formula; symmetry; method; remark; result; experimental value
Ga4 Pt4 Sr3; Immm; r²SCAN; -; ΔEf -0.9 eV per atom; -
Pt4 Zr1; Imma; r²SCAN; -; "dNN(Pt–Pt) 2.64 Å; NN Zr–Pt separation 2.78 Å"; -
Ag1 La4 Pd12; Im-3m; r²SCAN; metallic, and in good metals electrons carry most of the heat; "B/G 4.62; speed of sound (longitudinal) 3.89 km s⁻¹; S-wave velocity VS 1.59 km s⁻¹; mean acoustic wave velocity 1.80 km s⁻¹; Debye temperature (ΘD) 201 K; minimum phonon thermal conductivity 0.55 W/(m K)"; -
GeS; P4/m; r²SCAN+rVV10; -; "effective mass of electrons in the (001) plane 0.72 mₑ; electron effective mass along [001] 0.65 mₑ"; -
YbRuIrSi2; I-4m2; r²SCAN; -; theoretical Eg (with SOC) 0.00 eV; -
Cs3 F9 K2 Sc1; P-3m1; r²SCAN; -; magnetization M 0.1 μ_B/atom; -
Ba1 F5 Pd1; P-1; r²SCAN; -; conduction-band effective mass 3.70 mₑ; -
Zn11 Zr3; Immm; r²SCAN; -; "unscreened free-carrier plasma energy ħω_p 3.23 eV; lowest of the three principal unscreened plasma energies 3.03 eV; lowest bulk plasmon energy 14.22 eV; −ε′/ε″ (633 nm) 0.08; opaque-surface solar absorptance α_sol 44 %; T_lum (film thickness 10 nm) 29 %"; -
La1 O19 Ta7; P-6c2; r²SCAN; -; "effective mass of electrons in the (001) plane 4.3 mₑ; electron effective mass along [001] 1.1 mₑ"; -
Ca1 Ru1 Zn1; Imma; r²SCAN; -; mean atomic volume 18 Å^3/atom; -
Mg2C; Fm-3m; GW (G0W0@r²SCAN); -; theoretical E_gap 1.6 eV; -
Cl6 Gd1 Np1; C2; r²SCAN+rVV10; -; "electron DOS effective mass 33 mₑ; effective DOS Nc (T = 300 K) 4.8e+21 cm⁻³; E(next same-spin CB) − E(lowest CB) 0.05 eV; valence-band density-of-states effective mass 21 mₑ; effective valence band density of states (300 K) 2.4e+21 cm⁻³; spacing between the uppermost valence band and the next one of like spin 0.11 eV"; -
TbAl4; Imma; r²SCAN; -; "ε″ (interband, 0.5 eV) 82; ε″ (interband, 0.75 eV) 62; ε″ (interband, 1 eV) 50; ε″ (interband, 1.25 eV) 44; ε″ (interband, 1.5 eV) 41; ε″ (interband, 2 eV) 37"; -
Sr2Ag2NiO2Se2; I4/mmm; r²SCAN; -; "number of 4p electrons per selenium atom in filled states 5.1; mean energy of the filled selenium 4p states measured from the valence band edge -2.68 eV"; -
Ni5 Zn1; Cmmm; r²SCAN; -; "ε1 at 633 nm -13; imaginary permittivity ε″ at 633 nm 20"; -
Ni1 S4 Ti1 V1; Cm; r²SCAN; -; "B/G 1.50; speed of sound (longitudinal) 6.09 km s⁻¹; S-wave velocity VS 3.62 km s⁻¹; mean acoustic wave velocity 4.01 km s⁻¹; Debye temperature (ΘD) 470 K; minimum phonon thermal conductivity 1.2 W/(m K)"; -
SrAlCmO4; I4mm; r²SCAN shifted to the HSE06 gap; -; "long-wavelength refractive index 1.98; electronic contribution to the dielectric constant 3.91; real refractive index (589 nm) 2.01; static electronic birefringence 0.015; birefringence at 589 nm 0.014; reciprocal dispersive power 45"; -
C13H9AgN4O3; Cc; r²SCAN+rVV10; -; "shear modulus 7.6 GPa; tensile modulus 20.1 GPa; Poisson's ratio 0.31; volumetric mass density 2.14 g/cm^3; bulk modulus B 16.4 GPa; universal anisotropy factor AU 4.5"; -
Ag1 O5 Ti1 V1; C2/c; r²SCAN; -; "number of 2p electrons per oxygen atom in filled states 4.8; mean energy of the filled oxygen 2p states measured from the valence band edge -3.38 eV"; -
Ge1 Sn1 Te2; R-3m; r²SCAN+rVV10 shifted to the HSE06 gap; -; "no(589 nm) 3.39; real part of the refractive index for E ∥ c at 589 nm 3.34"; -
C8H14O12Sr2; P21/c; r²SCAN+rVV10; -; "B/G 2.39; speed of sound (longitudinal) 5.21 km s⁻¹; S-wave velocity VS 2.70 km s⁻¹; mean acoustic wave velocity 3.02 km s⁻¹; Debye temperature (ΘD) 427 K; minimum phonon thermal conductivity 1.3 W/(m K)"; -
Al1 Se3 Y1; Ama2; r²SCAN+rVV10; elastically unstable; "stiffness coefficient c11 84.5 GPa; stiffness coefficient c12 12.7 GPa; stiffness coefficient c13 17.5 GPa; stiffness coefficient c22 23.2 GPa; stiffness coefficient c23 6.0 GPa; stiffness coefficient c33 66.8 GPa"; -
stannite Cu2HgSnSe4; I-42m; HSE; -; "theoretical minimum vertical gap between the valence and conduction bands 0.29 eV; theoretical Eg (with SOC) 0.22 eV; theoretical direct band gap with SOC 0.22 eV"; band gap 0.17 eV (tetragonal)
Fe1 O9 P3 Tl1; P1; r²SCAN+U; -; magnetization M 0.0 μ_B/atom; -